Simulation summary

| Compound | Case | Theory | Effective coordination number (ECN) of Si | d_mean(Si), bond length [angstrom] | Effective coordination number (ECN) of N | d_mean(N), bond length [angstrom] |
|---|---|---|---|---|---|---|
| NaCl-type Al0.75Sc0.25N with 2.08% Mg and 2.08% Si substitution on the cation sublattice | stress-free, one quasi-random Al34Sc12SiMgN48 cell | r2SCAN+rVV10 | 6.0 | 1.962 | 5.8 | 2.074 |